Simulation summary

With WC, we obtain for tetragonal AuPd2Pt (space group #123) an average DOS within approximately ±0.2 eV of the Fermi level of 1.246 states/eV per atom and a Fermi velocity averaged over the Fermi surface of 3.248 10⁵ m/s. With PET-MAD-S 1.6 (machine-learned potential), we obtain for CaCu2SiS4 (space group I-42m) (remark: without LO-TO splitting) a maximum zone-center phonon frequency (no LO-TO splitting) of 504 cm⁻¹. With HSE06, we obtain for hexagonal gadolinium oxide (space group #164) (biaxially strained by -2.4% in the (10-10) plane) a net spin moment of 2.80 μB/atom. Calculations on rhombohedral GaCdSbS (space group #160) with PBEsol yield a second-order elastic constant C44 of 20.49 GPa, a Poisson's ratio from the Hill-averaged bulk and shear moduli of 0.303, a longitudinal acoustic velocity (polycrystalline average) of 4.115 km s⁻¹, a v_t (polycrystal) of 2.188 km s⁻¹ and a Debye temperature derived from elastic moduli of 243.6 K. With r2SCAN+D3(BJ), we obtain for rhombohedral BiY2KO6 (space group #146) (at 8 GPa) a volume of 14.4 Å³ per atom. With PBEsol, we obtain for Sr2CdP2 (space group P3m1) (remark: doubtful) an orientationally averaged effective hole mass (harmonic average) of 0.478 m0. With rVV10, we obtain for orthorhombic GaInS3 (space group #36) (-2% [100] uniaxial strain) a volume of 23.0 Å³ per atom. Calculations on monoclinic LiH3O2 (space group #12) with HSE06+D3 yield a theoretical energy band gap of 6.85 eV. With LDA, we obtain for tetragonal GaIrMg (space group #107) (biaxially strained by +2% in the (001) plane) an average DOS within approximately ±0.2 eV of the Fermi level of 0.480 states/eV per atom, a Fermi velocity averaged over the Fermi surface of 3.597 10⁵ m/s, a strain energy E_s of 7.039 meV/atom and a mean biaxial stress (tension positive) of 3.557 GPa. With r2SCAN+rVV10, we obtain for orthorhombic ZnAu2SiS4 (space group #31) (biaxially strained by -2.4% in the (001) plane) a volume of 19.9 Å³ per atom. With LDA, we obtain for tetragonal Ca2SeF2 (space group #139) a lowest ω_opt(Γ) (< 0 if imaginary) of 105.9 cm⁻¹. With PBEsol, we obtain for NaIrSe2 (space group R3m) a volume of 20.7 Å³ per atom.